DFT results

[r2SCAN meta-GGA] tetragonal Zr4ScP5 [I4/mmm, no. 139]: real relative permittivity (n² − k²) at 633 nm = 1.7, imaginary part of the dielectric function at 633 nm = 7.9
[r2SCAN meta-GGA] tetragonal Os3Tb2Si5 [P4/mnc, no. 128]: Drude plasma frequency = 1.68 eV, vF,rms = 2.75 ×10⁵ m/s, ρλ = 51.3 ×10⁻¹⁶ Ω m², lowest free-carrier plasma energy = 1.47 eV, max. plasma freq. = 2.03 eV, figure of merit ρλ along the optimal transport axis = 37.1 ×10⁻¹⁶ Ω m²
[r2SCAN meta-GGA] Sr11Ru4O24 [I41/a]: shear modulus = 48.1 GPa, Young's modulus (Y) = 125 GPa, Poisson's ratio σ = 0.30, density = 5.36 g/cm^3, B = 101 GPa, universal elastic anisotropy (AU) = 0.05
[r2SCAN shifted to the HSE06 gap] orthorhombic Ga3In2P3S3 [Pmm2, no. 25]: refractive index n (λ → ∞) = 2.64, electronic dielectric constant = 6.96, n at 589 nm = 2.85, long-wavelength birefringence = 0.027, optical anisotropy Δn (589 nm) = 0.007, energy at which direct absorption first reaches 1 per micrometre = 2.73 eV
[r2SCAN+U] monoclinic Fe2VO7P [Cm, no. 8]: Vzz at the Fe nucleus = 18.8 ×10²¹ V/m², (Vxx − Vyy)/Vzz at the Fe site = 0.39, Vzz at the V nucleus = 9.00 ×10²¹ V/m², (Vxx − Vyy)/Vzz at the V site = 0.39, absolute value of eQV_zz/h at the vanadium nucleus = 11.3 MHz, highest nuclear quadrupole resonance frequency of vanadium = 2.39 MHz
[r2SCAN meta-GGA] In5S7 [C2/m]: elastic constant C46 = -4.5 GPa
[r2SCAN meta-GGA] monoclinic TiLaO2N [P21, no. 4]: cell volume per atom = 12.3 Å³/atom
[r2SCAN shifted to the HSE06 gap] monoclinic TaInPb2O6 [C2/m, no. 12]: energy at which direct absorption first reaches 1 per micrometre = 3.51 eV, calculated E_onset − Eg = 0.18 eV, energy at which direct absorption first reaches 10 per micrometre = 4.41 eV, direct optical absorption coefficient α at λ = 589 nm = 0.00 per μm, limiting efficiency of a 0.5-micrometre-thick solar cell based on the direct absorption spectrum = 1.1 %
[r2SCAN meta-GGA] orthorhombic Mn3P [Cmcm, no. 63]: E_form = -0.41 eV atom⁻¹
[r2SCAN meta-GGA] tetragonal Co9SmSi4 [I4/mcm, no. 140]: E_form = -0.40 eV atom⁻¹
[r2SCAN meta-GGA] Mg17IrZn11 [Cm]: cell volume per atom = 17.9 Å³/atom
[r2SCAN+rVV10] orthorhombic BiCaLi [Pnma, no. 62]: cell volume per atom = 25.6 Å³/atom
[r2SCAN meta-GGA] trigonal GaCdLiF6 [P-31c, no. 163]: shear modulus = 33.9 GPa, Young's modulus (Y) = 89.2 GPa, Poisson's ratio σ = 0.31, density = 4.75 g/cm^3, B = 79.9 GPa, universal elastic anisotropy (AU) = 0.86
[r2SCAN meta-GGA] PuTi2O6 [C2/m]: calculated lowest direct bandgap = 1.30 eV, calculated Eg (with SOC) = 1.04 eV
[r2SCAN+rVV10] B1 CaTe: Te 5s orbital occupancy per atom = 1.8, occupied Te 5s band center relative to the valence band maximum = -10.10 eV, Te 5p orbital occupancy per atom = 5.4, occupied Te 5p band center relative to the valence band maximum = -1.66 eV
[r2SCAN+U shifted to the HSE06 gap] monoclinic Cr2CeBa3O9 [C2, no. 5]: refractive index nb at 589 nm = 2.41, 589 nm refractive index for polarization 36° off the c-axis = 2.42, refractive index n at 37° from [100] (λ = 589 nm) = 2.74